{"compound": "amorphous In-Ga-Zn oxide (In:Ga:Zn = 3:1:1)", "system": "O atom (bonded to 3 In; 3.34 Å from the defect) at an O vacancy (charge +2; the missing O was bonded to 2 In and 1 Ga; nearest metals Ga at 2.1 Å, In at 2.2 Å, In at 2.3 Å, In at 3.1 Å and Zn at 3.4 Å)", "method": "LAK on r²SCAN geometries", "remark": "such values missed their lab check; a learned potential made the glass; the sign means little, as η is near 1", "nuclear quadrupole coupling constant C_Q of ¹⁷O [MHz]": -3.41}
{"compound": "OH adsorbed on GaN(0001), with H on three in four of the top Ga atoms", "system": "coverage 0.95 per nm², intact", "method": "rev-vdW-DF2//r²SCAN+rVV10", "remark": "not checked against measurements; a self-trapped state could be lower; the gap nearly closes, so it's sensitive to the cell and method; the slab has an unscreened polarization field; at best metastable, as a reacted form is lower in r2SCAN+rVV10; a bond of the surface opens", "adsorbate binding energy E_b (more negative = stronger binding) [eV]": -2.23}
{"compound": "polar orthorhombic (Pca21) Hf₀.₅Zr₀.₅O₂", "system": "0% biaxially strained (101) film, disorder represented by a single Hf₁₆Zr₁₆O₆₄ SQS, concerted polarization flip via Pbcm as the oxygens pass between cations from one side of their plane to the other", "method": "DFT (LDA)", "remark": "the same calculation in r2SCAN+rVV10 missed its lab check; real films switch at far lower fields", "forward intrinsic coercive field (maximum-slope estimate from the switching path) [MV/cm]": 16.8, "intrinsic switching field from the maximum slope of the energy path, backward [MV/cm]": 16.8}
{"compound": "rutile TiO2", "space_group": "P42/mnm", "system": "Tc on Ti's site, charge +2, spin 1/2, about C2 symmetry, nucleus: Tc with 6 O at 1.74 to 2.12 Å, part of the defect and with the most spin", "method": "hybrid DFT (HSE06)", "spin-up minus spin-down electron count in the atom's Voronoi cell [electrons]": 0.800, "site-projected net spin of s character (PAW sphere) [electrons]": 0.004, "PAW-sphere p spin population of the atom [electrons]": 0.003, "d contribution to the site's PAW-sphere spin magnetisation [electrons]": 0.789, "f-projected spin magnetization within the atom's PAW sphere [electrons]": 0.001}
{"compound": "Ge(110), with one H on each top Ge atom, after adsorbing 0.7 HCl per nm²", "system": "removal of one surface atom as GeCl(g), 1.36 nm² cell", "method": "rev-vdW-DF2//r²SCAN+rVV10", "remark": "not checked against measurements; a rebuilt layer, which a real surface needn't reach; an upper bound", "energy cost of removal at the easiest site found, with any ligands abstracted from the surface [eV]": 3.90}
{"compound": "cubic RuSi (ruthenium monosilicide)", "space_group": "Pm3̄m, No. 221", "system": "vacancy-mediated migration of manganese, substituting for Si, as a complex with a vacant Si site", "method": "RPBE on r²SCAN geometries", "remark": "the same calculation in r2SCAN missed its lab check; may not be converged with the cell's size", "activation energy of diffusion at a fixed vacancy concentration [eV]": 2.94}
{"compound": "cubic NiAl (nickel monoaluminide)", "space_group": "Pm3̄m, No. 221", "system": "Ru-O complex (substitutional Ru and off-center substitutional O on two Ni sites), isostructural with CsCl, 108 sites per supercell, pair at 4.91 Å with a nominal site separation of 4.05 Å, coordination shells sharing no host atoms, 4 aluminum and 1 nickel atoms around the oxygen", "method": "RPBE on rescaled r²SCAN geometries", "remark": "not checked against measurements; may include binding to the vacancy beside O", "E_bind (> 0 attractive, < 0 repulsive) [eV]": 0.044}
{"compound": "the aqueous cleavage of the Ge-O bond of Ge(GeH3)2(OH)-OGeH3 (a cluster model of germanium's native oxide) by H3PO4", "system": "3 further explicit waters, etchant at 1 mol/L, associative path", "method": "LC-ωPBE-D3(BJ)/SMD//B3LYP-D4", "remark": "this method missed its lab check", "ΔG‡ at 25 °C (maximum rise in G from the reactants or any prior minimum) [kJ/mol]": 34.7, "log10 k (Eyring, per bond, k in s⁻¹, 25 °C, 1 M etchant)": 6.7}
{"compound": "diffusion of the O self-interstitial along the (-101) twin boundary in monoclinic HfO2", "system": "charge state of the defect: -2", "method": "hybrid DFT (HSE06)", "remark": "the same calculation in r2SCAN missed its lab check; no finite-size charge correction", "[1̄01̄] migration barrier [eV]": 1.12}
{"compound": "cubic CaF₂ (calcium fluoride)", "space_group": "Fm3̄m, No. 225", "system": "carbon atom occupying a fluorine lattice site (CF)", "method": "hybrid DFT (HSE06)", "max. stable charge state q [e]": 5, "lowest stable charge state q [e]": -2}
{"compound": "amorphous Ga-Zn mixed oxide with a molar Ga-to-Zn ratio of 2:1", "system": "Zn atom (bonded to 4 O; 3.15 Å from the defect) at an O vacancy (charge 0; the missing O was bonded to 2 Ga and 1 Zn; nearest metals Ga at 1.5 Å, Ga at 1.6 Å, Zn at 2.4 Å, Zn at 3.1 Å and Ga at 3.2 Å)", "method": "HSE06 on r²SCAN geometries", "remark": "such values missed their lab check; a learned potential made the glass", "⁶⁷Zn quadrupolar coupling constant C_Q [MHz]": -27.8}
{"compound": "gaseous CrCp(OH)⁺", "system": "quartet, cation of: (cyclopentadienyl)(hydroxo)chromium", "method": "ωB97X-D3(BJ)", "charge on the Cr atom from Hirshfeld population analysis (HPA) [e]": 0.76, "Hirshfeld charge of the cyclopentadienyl ligand [e]": 0.36, "Hirshfeld partial charge of the OH fragment [e]": -0.12, "Hirshfeld spin density on Cr": 3.02, "Hirshfeld α − β electron population of the cyclopentadienyl ligand": -0.03, "OH ligand Hirshfeld spin population": 0.01}
{"compound": "diamond(100)-(2×1), with one H on each dimer atom", "system": "recoil ejection of H from the surface, kick along the outward normal to the H atom, which has 1 H-C bond to the surface and is outermost, 1.01 nm² cell at 0 K", "method": "DFT (r2SCAN)", "remark": "this method missed its lab check on differences between elements' cohesive energies", "unrelaxed removal energy of neutral H (all atoms fixed) [eV]": 4.62}
{"compound": "InP (F-43m) with Sb on 6.25% of the P sites (1.2×10²¹ cm⁻³)", "system": "periodic array of neutral dopants, at the undoped r2SCAN+rVV10 lattice, no spin-orbit coupling", "method": "DFT (r2SCAN)", "remark": "the same calculation in HSE06 missed its lab check", "calculated ΔE_g on doping (host-like band edges) [eV]": -0.051}
{"compound": "cubic ordered In₀.₂₅Al₀.₇₅P", "space_group": "P4̄3m, No. 215", "system": "copper atom occupying an indium lattice site (CuIn), alloy with ordered site occupancies", "method": "DD-RSH-CAM", "remark": "this method missed its lab check on levels", "zero-phonon line (ZPL) for hole capture at q = -2 [eV]": 1.86, "Franck-Condon shift d_FC for capture of a hole by a center of charge -2 [eV]": 0.17, "average phonon energy for hole capture in charge state -2 [meV]": 39, "lower limit of the Huang-Rhys parameter for hole capture at q = -2": 4.4, "classical barrier height E_b for nonradiative h⁺ capture at q = -2 [eV]": 4.16, "free-to-bound emission peak (radiative hole capture, initial q = -2) [eV]": 1.69}
{"compound": "wurtzite AlN", "space_group": "P63mc", "system": "B on Al's site next to S on N's site, charge 0, spin 1/2, about Cs symmetry, nucleus: Al with 4 N at 1.90 to 1.97 Å, 3.24 Å from the atom with the most spin", "method": "hybrid DFT (HSE06)", "remark": "this charge is never the stable one", "aluminum-27 nuclear quadrupole coupling eQV_zz/h [MHz]": 3.17, "asymmetry parameter η": 0.61, "spin-up minus spin-down electron count in the atom's Voronoi cell [electrons]": 0.025, "site-projected net spin of s character (PAW sphere) [electrons]": 0.010, "PAW-sphere p spin population of the atom [electrons]": 0.008}